{"formula": "GaAl4As5", "sg": "Cm", "case": "neutral Al interstitial, 30-atom cell", "xc": "PBEsol", "remark": "doubtful", "net μ_spin per cell [μ_B]": 0.162, "largest single-site spin moment (m_max) [μ_B]": 0.008}
{"formula": "Cd₃Zn₅S₄Se₄", "sg": "P1", "case": "neutral Cd vacancy defect (Vac_Cd) (site 3 of 3), supercell of 32 atoms", "xc": "PBEsol", "remark": "doubtful", "net μ_spin per cell [μ_B]": 0.223, "largest single-site spin moment (m_max) [μ_B]": 0.056}
{"formula": "Mg₂GeSiN₄", "sg": "P2₁", "case": "substitutional Ga impurity at the Si site (Ga_Si), substituted fraction x = 1/4", "xc": "r²SCAN+rVV10", "net μ_spin per cell [μ_B]": 0.995, "largest single-site spin moment (m_max) [μ_B]": 0.175}
{"formula": "InGa3TeSe3", "sg": "P3m1", "case": "neutral Te-on-In antisite, under -0.75% of biaxial strain in the (0001) plane (on the ordered crystal's own axes), 32-atom cell", "xc": "r²SCAN+D4", "net μ_spin per cell [μ_B]": 1, "largest single-site spin moment (m_max) [μ_B]": 0.305}
{"formula": "2H-WSe₂", "sg": "P6₃/mmc", "case": "substitutional vanadium impurity at the W site, substituted fraction x = 1/8", "xc": "r²SCAN+rVV10", "remark": "doubtful: the moment doesn't fit the electron count, so bands are partly filled on this k-mesh", "net μ_spin per cell [μ_B]": 0.687, "largest single-site spin moment (m_max) [μ_B]": 0.520}
{"formula": "defect chalcopyrite ZnGa₂S₄", "case": "neutral Ga vacancy defect (Vac_Ga) (site 2 of 2), supercell of 35 atoms", "xc": "r2SCAN", "net μ_spin per cell [μ_B]": 3, "largest single-site spin moment (m_max) [μ_B]": 0.371}
{"formula": "K₂TaNbO₆", "sg": "Pm", "case": "substitutional P impurity at the O site (P_O) (site 5 of 6), 16.7% P doping", "xc": "HSE06", "remark": "doubtful", "net μ_spin per cell [μ_B]": 0.333, "largest single-site spin moment (m_max) [μ_B]": 0.142}
{"formula": "tetragonal SrTiO₃", "case": "substitutional N impurity at the O site (N_O) (6-fold site), 16.7% N doping", "xc": "PBEsol", "net μ_spin per cell [μ_B]": 1, "largest single-site spin moment (m_max) [μ_B]": 0.253}